DFT results

We ran r²SCAN on Mg2GeSiSb4 (I-4) (remark: doubtful) and found that its average high-frequency dielectric constant is 12.07 and its polarization-averaged long-wavelength refractive index is 3.474.
When Al2PNbO8 (Cmmm) is calculated with GGA-PBEsol (remark: doubtful), the average high-frequency dielectric constant is 4.764 and the polarization-averaged long-wavelength refractive index is 2.183.
When Cu2LaLuO2Se2 (P4mm, No. 99) (-1.6% uniaxial strain along [100]) is calculated with GGA-PBEsol (remark: doubtful), the average high-frequency dielectric constant is 8.585 and the polarization-averaged long-wavelength refractive index is 2.930.
We ran EV93 on Cs3ScF6 (I4/m) and found that its average high-frequency dielectric constant is 2.245, its polarization-averaged long-wavelength refractive index is 1.498 and its birefringence Δn (ne − no) is 0.012.
When ordered SrS0.2Se0.8 (I4/mmm, No. 139) (at 3 GPa) is calculated with r2SCAN+D4, the average high-frequency dielectric constant is 4.728, the polarization-averaged long-wavelength refractive index is 2.174 and the birefringence Δn (ne − no) is -0.002.
We ran GGA-PBEsol on ordered Cd0.4Zn0.6S0.2Se0.8 (R3m, No. 160) (remark: doubtful) and found that its average high-frequency dielectric constant is 7.452, its orientation-averaged phonon thermal conductivity at room temperature is 6.383 W/(m·K), its κL perpendicular to c at room temperature is 7.081 W/(m·K), its κL,c(300 K) is 4.985 W/(m·K), its orientation-averaged phonon thermal conductivity at room temperature for isotopically pure material is 6.576 W/(m·K) and its polarization-averaged long-wavelength refractive index is 2.730.
When rocksalt ClNa is calculated with GGA-PBEsol, the average high-frequency dielectric constant is 2.568, the polarization-averaged long-wavelength refractive index is 1.603 and the birefringence Δn (ne − no) is 0.000. In experiments on ClNa (Fm-3m), the electronic permittivity is 2.25 (cubic) and the refractive index is 1.52 (rock salt, at 2000 nm).
We ran HLE16 on ordered CsO4I0.5Br0.5 (I-4m2, No. 119) (+1.5% biaxial strain in the (001) plane) and found that its average high-frequency dielectric constant is 2.142, its polarization-averaged long-wavelength refractive index is 1.464 and its birefringence Δn (ne − no) is -0.006.
When PbSe (P21/m, No. 11) (at 1.5 GPa) is calculated with r²SCAN (remark: doubtful), the average high-frequency dielectric constant is 11.77 and the polarization-averaged long-wavelength refractive index is 3.431. In the lab, PbSe (Fm-3m) at ambient pressure shows a refractive index of 4.7 (at 10600 nm, 298 K). In the lab, PbSe (rock-salt, Fm-3m) at ambient pressure shows an electronic permittivity of 23.
We ran r2SCAN+D3(BJ) on Rb3WO3F3 (R3) (+3% shear strain between [1-100] and [11-20]) and found that its average high-frequency dielectric constant is 2.410 and its polarization-averaged long-wavelength refractive index is 1.552.
We ran EV93 on AsMg2O6Sb (R-3, No. 148) and found that its average high-frequency dielectric constant is 4.868, its polarization-averaged long-wavelength refractive index is 2.206 and its birefringence Δn (ne − no) is 0.210.
We ran r²SCAN on La2O6ScY (P-6m2, No. 187) and found that its average high-frequency dielectric constant is 3.536, its polarization-averaged long-wavelength refractive index is 1.880 and its birefringence Δn (ne − no) is 0.238.
When AsClI2MgZn2 (Pm, No. 6) is calculated with GGA-PBEsol, the average high-frequency dielectric constant is 5.385 and the polarization-averaged long-wavelength refractive index is 2.321.
When BeCd2ZnTe4 (R3m) is calculated with GGA-PBEsol (remark: doubtful), the average high-frequency dielectric constant is 8.652 and the polarization-averaged long-wavelength refractive index is 2.941.
We ran GGA-PBEsol on Cl2HgSb2Se2 (C2/m, No. 12) (+2.4% biaxial strain in the (001) plane, other dimensions held) (remark: doubtful) and found that its average high-frequency dielectric constant is 10.18 and its polarization-averaged long-wavelength refractive index is 3.190.
When GeMgO4Zn (Imma, No. 74) is calculated with r2SCAN+D3(BJ), the average high-frequency dielectric constant is 3.586 and the polarization-averaged long-wavelength refractive index is 1.894.
We ran GGA-PBEsol on altaite (PbTe) (+2.25% uniaxial strain along [110], other dimensions held) (remark: doubtful) and found that its average high-frequency dielectric constant is 29.22 and its polarization-averaged long-wavelength refractive index is 5.405. As measured, unstrained PbTe (Fm-3m) has an electronic permittivity of 32 and a refractive index of 5.73 (long-wavelength limit, n infinity).
When ordered ZnS0.25Se0.5Te0.25 (I-4, No. 82) is calculated with GGA-PBEsol (remark: doubtful), the average high-frequency dielectric constant is 7.599 and the polarization-averaged long-wavelength refractive index is 2.756.
When Br5Cs4Tl (I4, No. 79) (+0.5% biaxial strain in the (001) plane) is calculated with HLE16, the average high-frequency dielectric constant is 2.247, the polarization-averaged long-wavelength refractive index is 1.499 and the birefringence Δn (ne − no) is -0.002.
We ran GGA-PBEsol on KSe2Y (C2/m, No. 12) (remark: doubtful: it relaxed to a cell whose proportions differ from the given one's by over 8%) and found that its average high-frequency dielectric constant is 5.591 and its polarization-averaged long-wavelength refractive index is 2.365.
When AuBO2 (Cc) (on the lattice of AgBO2) is calculated with r²SCAN (remark: doubtful), the average high-frequency dielectric constant is 4.354 and the polarization-averaged long-wavelength refractive index is 2.087.
When Ca2LaTaSe6 (R-3) is calculated with GGA-PBEsol (remark: doubtful), the average high-frequency dielectric constant is 11.11 and the polarization-averaged long-wavelength refractive index is 3.334.
We ran r2SCAN+D3(BJ) on Bi2In2O3S3 (P1, No. 1) and found that its average high-frequency dielectric constant is 7.294 and its polarization-averaged long-wavelength refractive index is 2.701.
We ran r2SCAN+D3(BJ) on Cd5HgS4Se2 (C2) (remark: doubtful) and found that its average high-frequency dielectric constant is 7.947 and its polarization-averaged long-wavelength refractive index is 2.819.